DFT results

formula; case; method; remark; excess stress per surface in the direction of the 6.81 Å cell edge (positive values tensile) [N/m]; excess in-plane normal force per unit width per face perpendicular to the 6.81 Å cell edge (positive in tension) [N/m]; magnitude of the excess shear stress per face along the 6.81 Å cell edge [N/m]
freestanding polar orthorhombic (Pmn2_1) HfO2 (011) slab with 2 cation layers; Miller indices based on a 3.4 × 5.1 × 3.8 Å unit cell, unpassivated, surfaces named according to the polarization before relaxation; r2SCAN+rVV10; "not checked against measurements; the film left that phase as it relaxed, and what it became depends on the search"; 5.11; 1.49; 0.76